Calculated properties

PW91 run on Zr4CN3 [Pm-3m] finished: E_mix (ref. ZrN and ZrC, both Fm-3m) = -28.24 meV per atom
DFT-PBEsol run on Zr4C3N [Pm-3m] finished: E_mix (ref. ZrN and ZrC, both Fm-3m) = -37.18 meV per atom
PET-OMAD-S (machine-learned potential) run on Zr8CN7 [Fm-3m, no. 225] finished: E_mix (ref. ZrN and ZrC, both Fm-3m) = -20.87 meV per atom
DFT-PBEsol run on Zr3C2N [Immm] (remark: doubtful: it includes the strain energy of another functional's geometry) finished: E_mix (ref. ZrN and ZrC, both Fm-3m) = -44.16 meV per atom
PET-OMAD-S (machine-learned potential) run on Zr8C7N [Fm-3m] finished: E_mix (ref. ZrN and ZrC, both Fm-3m) = -32.00 meV per atom